Simulation summary

Formula & System & Theory & Remark & Result \\
\hline
polar Pca2₁ phase of ZrO$_2$ doped with N on 3.12% of anion sites and compensated by vacancies on 1.56% of O sites & (001) film at -2% biaxial strain, Zr32O61N2 cell, uniform polarization reversal with the polar and spacer layers swapping roles & r2SCAN & not checked against measurements & polarization switching barrier 54.7 meV per formula unit; energy difference between the reversed and initial states at fixed dopant positions 39.3 meV per formula unit; P$_{sp}$ (half the switching charge along c) 55.5 μC/cm² \\
polar orthorhombic (Pca21) HfO$_2$ with Ba on 3.12% of the cation sites and W on 3.12% of the cation sites & stress-free, one quasi-random Hf30BaWO64 cell, lowest unconstrained path found for polarization reversal in 32 formula units & HSE06 on r2SCAN+rVV10 geometries & not checked against measurements & polarization switching barrier 37.1 meV per formula unit \\
noncentrosymmetric orthorhombic Pca2₁ polymorph of Hf$_{0.5}$Zr$_{0.5}$O$_2$ & (011) film at -2% biaxial strain, one quasi-random Hf16Zr16O64 cell, uniform polarization reversal with the polar and spacer layers swapping roles & HSE06 on r2SCAN+rVV10 geometries & not checked against measurements & polarization switching barrier 47.9 meV per formula unit \\
polar orthorhombic (Pca21) Hf0.5Zr0.5O2 with N on 3.12% of the anion sites and F on 3.12% of the anion sites & stress-free, one quasi-random Hf16Zr16O60N2F2 cell, uniform polarization reversal through the tetragonal structure & r2SCAN & not checked against measurements & polarization switching barrier 65.8 meV per formula unit; energy difference between the reversed and initial states at fixed dopant positions 0.8 meV per formula unit; P$_{sp}$ (half the switching charge along c) 49.2 μC/cm² \\